* bare Al(111), ordered monolayer of the phosphonic acid C4H11O3P (R-PO(OH)2 → RPO3* + H2, R = butyl), 3.63 molecules per nm², 1 per cell: optB88-vdW on rev-vdW-DF2 geometries (remark: this kind of calculation missed its lab check; such changes were mostly too negative; noisy by about 0.05 eV; a thicker slab binds a little more weakly) change in work function on coating -1.09 eV
* pristine (110) facet of Ta, ordered monolayer of the carboxylic acid C7H5F9O2 (R-COOH → RCOO* + ½ H2, R = 1H,1H,2H,2H-perfluorohexyl), molecules packed at 3.26 per nm², 1 to a cell: BEEF-vdW on rev-vdW-DF2 geometries (remark: this kind of calculation missed its lab check; such changes were mostly too negative; a carboxylate has bent over, and binds through its carbon too) change in work function on coating 0.47 eV
* bare Pt(111), ordered monolayer of the phosphonic acid C10H6F17O3P (R-PO(OH)2 → RPO3H* + ½ H2, R = 1H,1H,2H,2H-perfluorodecyl), 3 molecules per nm², 1 per cell: rev-vdW-DF2 (remark: this kind of calculation missed its lab check; such changes were mostly too negative) change in work function on coating -0.15 eV
* bare m-ZrO2(-111) surface, ordered monolayer of the sulfonic acid C10H5F17O3S (R-SO3H → RSO3* + H*, R = 1H,1H,2H,2H-perfluorodecyl, H* on a surface anion), molecules packed at 3.38 per nm², 3 to a cell: rev-vdW-DF2 (remark: this kind of calculation missed its lab check; such changes were mostly too negative) change in work function on coating (the step in the vacuum level, with no band bending) 0.66 eV
* pristine (111) facet of Au, ordered monolayer of the carboxylic acid C7H5F9O2 (R-COOH → RCOO* + ½ H2, R = 1H,1H,2H,2H-perfluorohexyl), molecules packed at 2.75 per nm², 1 to a cell: rev-vdW-DF2 (remark: this kind of calculation missed its lab check; such changes were mostly too negative; without the herringbone reconstruction) change in work function on coating 0.07 eV
* pristine (111) facet of Pd, ordered monolayer of the thiol C10H5F17S (R-SH → RS* + ½ H2, R = 1H,1H,2H,2H-perfluorodecyl), molecules packed at 2.54 per nm², 1 to a cell: BEEF-vdW on rev-vdW-DF2 geometries (remark: this kind of calculation missed its lab check; r2SCAN+rVV10's magnetism here may be an artefact; such changes were mostly too negative) change in work function on coating -0.15 eV
* pristine (111) facet of Ag, ordered monolayer of the phosphonic acid C11H26NO3P (R-PO(OH)2 → RPO3H* + ½ H2, R = 11-aminoundecyl), molecules packed at 4.63 per nm², 1 to a cell: BEEF-vdW on rev-vdW-DF2 geometries (remark: this kind of calculation missed its lab check; such changes were mostly too negative) change in work function on coating -1.40 eV
* pristine (0001) facet of Re, ordered monolayer of the amine C6H7N (R-NH2 → RNH2*, R = phenyl), molecules packed at 4.36 per nm², 2 to a cell: optB88-vdW on rev-vdW-DF2 geometries (remark: this kind of calculation missed its lab check; such changes were mostly too negative; noisy by about 0.05 eV; not every molecule is bonded to the surface) change in work function on coating -1.78 eV
* clean rutile GeO2 (110) surface, ordered monolayer of the thiol C4H10S (R-SH → RS* + H*, R = butyl, H* on a surface anion), molecules packed at 4.2 per nm², 3 to a cell: BEEF-vdW on rev-vdW-DF2 geometries (remark: this kind of calculation missed its lab check; sensitive to the slab's thickness; such changes were mostly too negative; not every molecule is bonded to the surface; protons moved, so the layer isn't quite the equation's product) change in work function on coating (the step in the vacuum level, with no band bending) -1.58 eV
* pristine (110) facet of Nb, ordered monolayer of the carboxylic acid C7H6O2 (R-COOH → RCOO* + ½ H2, R = phenyl), molecules packed at 5.21 per nm², 2 to a cell: BEEF-vdW on rev-vdW-DF2 geometries (remark: this kind of calculation missed its lab check; such changes were mostly too negative; a carboxylate has bent over, and binds through its carbon too) change in work function on coating -0.92 eV
* bare AlN(10-10), ordered monolayer of the thiol C12H23F3S (R-SH → RS* + H*, R = 12,12,12-trifluorododecyl, H* on a surface anion), 2.59 molecules per nm², 2 per cell: BEEF-vdW on rev-vdW-DF2 geometries (remark: this kind of calculation missed its lab check; such changes were mostly too negative) change in work function on coating (the step in the vacuum level, with no band bending) 0.03 eV
* pristine (111) facet of Rh, ordered monolayer of the phosphonic acid C4H11O3P (R-PO(OH)2 → RPO3H* + ½ H2, R = butyl), molecules packed at 4.6 per nm², 2 to a cell: rev-vdW-DF2 (remark: this kind of calculation missed its lab check; such changes were mostly too negative) change in work function on coating -1.56 eV
* bare CoSi2(111), ending in a Si-Co-Si trilayer, ordered monolayer of the thiol C18H38S (R-SH → RS* + ½ H2, R = octadecyl), molecules packed at 4.1 per nm², 2 to a cell: r²SCAN+rVV10 on rev-vdW-DF2 geometries (remark: this kind of calculation missed its lab check; such changes were mostly too negative) change in work function on coating -1.97 eV
* clean RuO2(110), ordered monolayer of the alcohol C8H18O (R-OH → RO* + H*, R = octyl, H* on a surface anion), molecules packed at 5.1 per nm², 2 to a cell: r²SCAN+rVV10 on rev-vdW-DF2 geometries (remark: this kind of calculation missed its lab check; r2SCAN+rVV10's magnetism here may be an artefact; such changes were mostly too negative; protons moved, so the layer isn't quite the equation's product; without spin, though the layer may be magnetic) change in work function on coating -1.29 eV
* pristine (100) facet of Cu, ordered monolayer of the sulfonic acid C4H10O3S (R-SO3H → RSO3* + ½ H2, R = butyl), molecules packed at 4.51 per nm², 2 to a cell: rev-vdW-DF2 (remark: this kind of calculation missed its lab check; such changes were mostly too negative) change in work function on coating -1.21 eV
* diamond(111), with one H on each top C atom, ordered monolayer of the alkyne C10H18 (C-H* + R-C≡CH → C-CH=CHR*, R = octyl), 4.56 molecules per nm², 1 per cell: rev-vdW-DF2 (remark: this kind of calculation missed its lab check; such changes were mostly too negative) change in work function on coating (the step in the vacuum level, with no band bending) -0.50 eV
* bare GaN(10-10), ordered monolayer of the phosphonic acid C11H25O4P (R-PO(OH)2 → RPO3H* + H*, R = 11-hydroxyundecyl, H* on a surface anion), 3.04 molecules per nm², 1 per cell: optB88-vdW on rev-vdW-DF2 geometries (remark: this kind of calculation missed its lab check; such changes were mostly too negative; protons moved, so the layer isn't quite the equation's product) change in work function on coating (the step in the vacuum level, with no band bending) 0.60 eV
* pristine (0001) facet of Co, ordered monolayer of the alcohol C18H38O (R-OH → RO* + ½ H2, R = octadecyl), molecules packed at 3.81 per nm², 1 to a cell: optB88-vdW on rev-vdW-DF2 geometries (remark: this kind of calculation missed its lab check; such changes were mostly too negative; noisy by about 0.05 eV) change in work function on coating -1.81 eV
* bare Ti(0001), ordered monolayer of the thiol C6H6S (R-SH → RS* + ½ H2, R = phenyl), 3.37 molecules per nm², 1 per cell: rev-vdW-DF2 (remark: this kind of calculation missed its lab check; r2SCAN+rVV10's magnetism here may be an artefact; such changes were mostly too negative; a ring has leant over, and binds through its carbons; without spin, though the layer may be magnetic) change in work function on coating -1.02 eV
* clean RuAl(110), ordered monolayer of the phosphonic acid C12H27O3P (R-PO(OH)2 → RPO3H* + ½ H2, R = dodecyl), molecules packed at 3.19 per nm², 2 to a cell: optB88-vdW on rev-vdW-DF2 geometries (remark: this kind of calculation missed its lab check; r2SCAN+rVV10's magnetism here may be an artefact; such changes were mostly too negative; noisy by about 0.05 eV) change in work function on coating -1.37 eV
* clean rutile SnO2 (110) surface, ordered monolayer of the thiol C6H5F9S (R-SH → RS* + H*, R = 1H,1H,2H,2H-perfluorohexyl, H* on a surface anion), molecules packed at 2.33 per nm², 1 to a cell: rev-vdW-DF2 (remark: this kind of calculation missed its lab check; sensitive to the slab's thickness; such changes were mostly too negative) change in work function on coating (the step in the vacuum level, with no band bending) -0.16 eV
* α-quartz SiO2(0001) with 9.7 geminal silanols per nm², ordered monolayer of the aminosilane C10H12F5NSi (O-H* + R-SiMe2(NMe2) → O-SiMe2R* + HNMe2, R = pentafluorophenyl), 2.44 molecules per nm², 2 per cell: BEEF-vdW on rev-vdW-DF2 geometries (remark: this kind of calculation missed its lab check; such changes were mostly too negative) change in work function on coating (the step in the vacuum level, with no band bending) -0.08 eV
* bare tetragonal SrTiO3(001), TiO2-ended, ordered monolayer of the alcohol C10H5F17O (R-OH → RO* + H*, R = 1H,1H,2H,2H-perfluorodecyl, H* on a surface anion), molecules packed at 3.3 per nm², 1 to a cell: r²SCAN+rVV10 on rev-vdW-DF2 geometries (remark: this kind of calculation missed its lab check; such changes were mostly too negative) change in work function on coating (the step in the vacuum level, with no band bending) 0.60 eV
* bare rutile TiO2(110), ordered monolayer of the carboxylic acid C13H26O2 (R-COOH → RCOO* + H*, R = dodecyl, H* on a surface anion), 3.49 molecules per nm², 2 per cell: r²SCAN+rVV10 on rev-vdW-DF2 geometries (remark: this kind of calculation missed its lab check; sensitive to the slab's thickness; such changes were mostly too negative) change in work function on coating (the step in the vacuum level, with no band bending) -1.31 eV